Simulation summary

DFT (PBEsol) gives Co (#225) (shear plane (111), shear direction [11-2], remaining stresses zero) (remark: past the first instability in PBEsol) a net magnetic moment of the 1-atom cell under a shear strain of 10.5% of 1.62 μB, a net magnetic moment of the 1-atom cell under a shear strain of 12.2% of 1.63 μB, a net magnetic moment of the 1-atom cell under a shear strain of 14% of 1.64 μB, a net magnetic moment of the 1-atom cell under a shear strain of 15.7% of 1.64 μB, a net magnetic moment of the 1-atom cell under a shear strain of 17.5% of 1.64 μB and a net magnetic moment of the 1-atom cell under a shear strain of 21% of 1.65 μB. DFT (PBEsol) gives Ni (#225) (shear plane (111), shear direction [1-10], remaining stresses zero) a net magnetic moment of the 1-atom cell under a shear strain of 14% of 0.61 μB, a net magnetic moment of the 1-atom cell under a shear strain of 15.8% of 0.61 μB and a net magnetic moment of the 1-atom cell under a shear strain of 17.5% of 0.60 μB. r2SCAN meta-GGA gives an ordered alloy with tellurium at a site fraction x = 1/8 on the nitrogen sublattice of AlN (#186) (hexagonal wurtzite, P3m1-symmetric Al<sub>8</sub>N<sub>7</sub>Te cell with no net charge, stretched along [0001], free of lateral and shear stress) a net magnetic moment M per 16-atom cell at tensile strain ε = 0% of 1 μB, a net magnetic moment M per 16-atom cell at tensile strain ε = 1% of 1 μB, a net magnetic moment M per 16-atom cell at tensile strain ε = 2.5% of 1 μB, a net magnetic moment M per 16-atom cell at tensile strain ε = 5% of 1 μB, a net magnetic moment M per 16-atom cell at tensile strain ε = 6.2% of 1 μB and a net magnetic moment M per 16-atom cell at tensile strain ε = 7.5% of 1 μB.